First-principles data

revPBE run on PbTaCSn (P3m1) finished: density of states within about 0.2 eV of the Fermi level = 0.620 states/eV per atom, mean Fermi velocity = 4.415 10⁵ m/s
PBE run on TiTaO₄ (P4̄m2), at the lattice parameters of ScTaO₄ finished: density of states within about 0.2 eV of the Fermi level = 0.688 states/eV per atom, spin polarisation near the Fermi level = 84.87 %, largest spin moment on one atom = 0.702 μB
LDA run on ZrSeTe (P6₃mc), at the lattice parameters of MoSeTe finished: density of states within about 0.2 eV of the Fermi level = 0.902 states/eV per atom
LDA run on W₂VS₅Se, ultrathin sheet finished: density of states within about 0.2 eV of the Fermi level = 0.428 states/eV per atom, largest spin moment on one atom = 0.001 μB
LAK run on fcc Ir (Fm-3m) finished: density of states within about 0.2 eV of the Fermi level = 0.896 states/eV per atom, mean Fermi velocity = 8.049 10⁵ m/s, shear modulus (Hill average) = 217.2 GPa, Young's modulus (Hill average) = 532.5 GPa, elastic constant C11 = 560.0 GPa, elastic constant C12 = 205.0 GPa; vs lab value: shear modulus = 200 GPa, Young's modulus = 524 GPa (bulk value), C11 = 580 GPa (single crystal, 300 K), C12 = 242 GPa (single crystal, 300 K)
AM05 run on InGaNAs (R3m), (0001) in-plane biaxial strain of +1.2% finished: density of states within about 0.2 eV of the Fermi level = 0.275 states/eV per atom
LDA run on ZrSi₄CGe₄ (R3m) finished: density of states within about 0.2 eV of the Fermi level = 0.459 states/eV per atom
AM05 run on TaMo₂ (Fmmm) finished: density of states within about 0.2 eV of the Fermi level = 0.513 states/eV per atom, mean Fermi velocity = 7.648 10⁵ m/s
r2SCAN run on Au3Sb (Pmm2) finished: density of states within about 0.2 eV of the Fermi level = 0.298 states/eV per atom, mean Fermi velocity = 8.851 10⁵ m/s
SCAN run on NbC (Fm3̄m), at the lattice parameters of VC finished: density of states within about 0.2 eV of the Fermi level = 0.277 states/eV per atom, mean Fermi velocity = 10.04 10⁵ m/s
PBEsol run on Hg2AsCl (P3m1) finished: density of states within about 0.2 eV of the Fermi level = 0.269 states/eV per atom, mean Fermi velocity = 6.798 10⁵ m/s
SCAN run on La2Ni2I (P-6m2), -2.25% biaxial strain in the (11-20) plane finished: density of states within about 0.2 eV of the Fermi level = 0.902 states/eV per atom
PBEsol run on Ag4CuAl5 (P-6m2) finished: density of states within about 0.2 eV of the Fermi level = 0.235 states/eV per atom
PBE run on CaZn₂Cu₃ (Cmmm), uniaxial [100] strain of +3% (remark: doubtful: the k-mesh, or the interpolation on it, may be too coarse) finished: density of states within about 0.2 eV of the Fermi level = 0.440 states/eV per atom
PBEsol run on Fe₆CoPd (Amm2), [100]–[010] shear strain: +2.25% finished: density of states within about 0.2 eV of the Fermi level = 0.768 states/eV per atom, spin polarisation near the Fermi level = -53.11 %, largest spin moment on one atom = 2.711 μB, energy relative to the unstrained cell = 2.435 meV/atom, shear stress = 2.984 GPa
PBEsol run on VAs₂ (P6₂22) finished: density of states within about 0.2 eV of the Fermi level = 0.752 states/eV per atom
PBE run on LiAg₂ (P2/m), uniaxial [010] strain of +0.5% finished: density of states within about 0.2 eV of the Fermi level = 0.251 states/eV per atom
WC run on Hg₂TiO₄ (I4/mmm) finished: density of states within about 0.2 eV of the Fermi level = 0.044 states/eV per atom
PBEsol run on Pb₃Si₅ (P1), at the lattice parameters of Sn₃Si₅ finished: density of states within about 0.2 eV of the Fermi level = 0.469 states/eV per atom
PBEsol run on SrCd (R3̄m) finished: density of states within about 0.2 eV of the Fermi level = 0.777 states/eV per atom
PBEsol run on ZrNbNi2 (Pm), -3.6% uniaxial strain along [010] finished: density of states within about 0.2 eV of the Fermi level = 1.102 states/eV per atom, mean Fermi velocity = 2.086 10⁵ m/s, energy relative to the unstrained cell = 7.382 meV/atom, uniaxial stress, positive in tension = -4.062 GPa
r2SCAN run on HfTiSi₂ (Cmmm), pressure: 20 GPa finished: density of states within about 0.2 eV of the Fermi level = 0.412 states/eV per atom
PBE run on CuZn₄As₃ (P6̄m2) finished: density of states within about 0.2 eV of the Fermi level = 0.277 states/eV per atom
LDA run on CeB₆ (Pm3̄m) (remark: doubtful) finished: density of states within about 0.2 eV of the Fermi level = 0.766 states/eV per atom, spin polarisation near the Fermi level = 61.14 %